Computed values

At the DFT-LDA level, Sn replacing Al (site 1 of 5) in Ga3Al5N7P (P3m1) (on 1 of 15 sublattice sites) (remark: doubtful: it includes the strain energy of another functional's geometry) shows an energy of substitution of 4.63 eV. According to GGA-PBEsol, Al replacing Ga (site 3 of 3) in LaGa3 (C2/m) (on 1 of 24 sublattice sites) has an energy of substitution of 0.22 eV. At the HSE level, Pb replacing Al (next to 6 Al and 6 Nb) in Nb3Al5 (P4/mmm) (on 1 of 20 sublattice sites) shows an energy of substitution of 2.20 eV. At the GGA-PBEsol level, Pt replacing Cu (next to 6 Au and 6 Cu) in Au4Cu5 (I4/mmm) (on 1 of 15 sublattice sites) shows an energy of substitution of -0.08 eV. At the HSE level, In replacing Sn in ZrSnS4 (Pmn21) (on 1 of 4 sublattice sites) (remark: doubtful: it includes the strain energy of another functional's geometry) shows an energy of substitution of 0.98 eV. At the r2SCAN+SOC level, P replacing Si (site 2 of 5) in Ge9Si5 (Cm) (on 1 of 15 sublattice sites) (remark: doubtful: it includes the strain energy of another functional's geometry) shows an energy of substitution of 0.70 eV. According to HSE, Sb replacing Ge in HfTi2GeO8 (Pmm2) (on 1 of 4 sublattice sites) (remark: doubtful: it includes the strain energy of another functional's geometry) has an energy of substitution of 1.88 eV. According to AM05, Cl replacing Se (next to 3 Ba and 3 La) in BaLa2Se3 (P-3m1) (on 1 of 12 sublattice sites) (remark: doubtful: it includes the strain energy of another functional's geometry) has an energy of substitution of 0.52 eV.